Calculated properties

fluorine incorporated in place of oxygen in an amorphous InGaZnO4 network quenched at 270 kelvin per picosecond, charge -1, as a fluoride ion, with two electrons trapped near it, with F bonded to In at 2.12 Å, In at 2.29 Å | DFT (r2SCAN) (remark: a learned potential made the glass; in a larger cell the conduction band may take its electrons) | maximum harmonic wavenumber ν̃_max of the defect atoms, host held fixed: 382 1/cm | QTAIM charge of that F atom: -0.79 e